DFT results

wurtzite zinc telluride
functional: DFT-HSE06
effective mass of electrons: 0.12 m_0
expt.: ZnTe (F-43m): electron mass 0.12 m_e (average weighted mass)

CdZrO3 (cadmium zirconate) (Pnma, no. 62)
functional: optB88-vdW
effective mass of electrons: 0.37 m_0

BaLaCuS2Se (Cmcm, no. 63)
functional: DFT-r2SCAN
effective mass of electrons: 0.71 m_0

CsRbAgAs (P2_1/m, no. 11), at the lattice parameters of CsRbAgSb
functional: DFT-r2SCAN
effective mass of electrons: 0.25 m_0

Pb2Sn2MgTe5 (R3m, no. 160)
functional: DFT-PBEsol
remark: doubtful: the gap is so narrow that the bands may be inverted
effective mass of electrons: 0.13 m_0

Al4B3N6P (R3m, no. 160)
functional: DFT-r2SCAN
effective mass of electrons: 0.55 m_0

C28H24N2O4S4 (P-1, no. 2), 0.5 GPa
functional: optB88-vdW
effective mass of electrons: 2.06 m_0

Hg2Be5S7 (I-4m2, no. 119)
functional: DFT-HSE06
effective mass of electrons: 0.42 m_0

C2H8CoN2O4Te2 (P2_1/c, no. 14), 8 GPa
functional: DFT-r2SCAN
effective mass of electrons: 0.86 m_0

ordered Mg0.4Cd0.4Zn0.2S (R3m, no. 160)
functional: DFT-r2SCAN
effective mass of electrons: 0.29 m_0

normal spinel magnesium aluminum oxide, (110) plane strained biaxially by -1.5%
functional: TASK
effective mass of electrons: 0.43 m_0

C28H14O6 (P2_1/c, no. 14), 4 GPa
functional: r²SCAN+D3(BJ)
effective mass of electrons: 1.81 m_0